Simulation summary

Task: estimate the rVV10 result for AlAsSiSe (space group P3m1) (+2% uniaxial strain along [11-20], other dimensions held).
Answer: calculated energy band gap 0.68 eV

Task: estimate the PBEsol result for CdZn3S3Te (space group Cm).
Answer: V/N 22.5 Å^3/atom

Q: What does HSE06 give for intermetallic NiAu8 (space group I4/mmm)?
A: The wavenumber of the lowest-lying optical phonon at the Brillouin zone centre (negative if imaginary) is 60.91 cm-1.

Task: estimate the HSE06 result for NiAs-type scandium monotelluride (+2% uniaxial strain along [1-100], other dimensions held).
Answer: calculated energy band gap 0.00 eV

Q: What does PBEsol give for CuAlTe2 (space group R3m) (+4.5% uniaxial strain along [1-100]) (remark: without LO-TO splitting)?
A: The highest phonon wavenumber at q = 0 (without LO–TO splitting) is 353 cm-1.

Q: What does r2SCAN give for AlB4P3As2 (space group R3m) (at 6 GPa)?
A: The V/N is 13.5 Å^3/atom.

Q: What does vdW-DF-C09 give for the calcium nickel carbide CaNiC2 (space group Amm2)?
A: The density of electronic states g(E) within roughly 0.2 eV on either side of the Fermi level is 0.151 states/eV per atom and the mean Fermi speed is 1.960 10⁵ m/s.

Task: estimate the PBEsol result for intermetallic Nb2TaMo (space group C2/m) (on the lattice of Nb2WMo).
Answer: density of electronic states g(E) within roughly 0.2 eV on either side of the Fermi level 1.098 states/eV per atom, mean Fermi speed 5.494 10⁵ m/s, direction-averaged ω_p 8.543 eV and orientation-averaged ρλ product 4.817 10⁻¹⁶ Ω m²

Task: estimate the PBEsol result for ZnC4H4SeS3 (space group P1).
Answer: calculated minimum direct energy gap 2.037 eV

Task: estimate the PET-MAD-S 1.6 (machine-learned potential) result for intermetallic Sc3Ti3Ru2Al4 (space group I4/mmm) (+6.75% shear strain between [100] and [001]).
Answer: wavenumber of the lowest-lying optical phonon at the Brillouin zone centre (negative if imaginary) 109.2 cm-1

Task: estimate the r2SCAN+D3(BJ) result for Sb2STeSe (space group P2/m).
Answer: V/N 28.1 Å^3/atom

Q: What does r2SCAN+D3(BJ)-ATM give for the potassium calcium zirconium sulfide K2CaZrS4 (space group P2/m)?
A: The calculated energy band gap is 1.46 eV.

Q: What does PBEsol give for intermetallic Sc3AgIn2 (space group P4/mmm)?
A: The incompressibility is 79 GPa.

Q: What does DD-RSH-CAM give for BeCd2ZnS4 (space group R3m) (+1.2% uniaxial strain along [11-20])?
A: The calculated energy band gap is 3.11 eV.

Task: estimate the r2SCAN result for the cobalt silicide Co3Si (space group Pm-3m) (+1.5% biaxial strain in the (111) plane) (remark: doubtful: the run may have ended in a false, metastable or unconverged electronic or spin state).
Answer: V/N 10.8 Å^3/atom

Q: What does rSCAN give for intermetallic Zr2Hf3Ir (space group R-3m) (remark: doubtful: it includes the strain energy of another functional's geometry)?
A: The formation energy per atom is -0.41 eV atom⁻¹.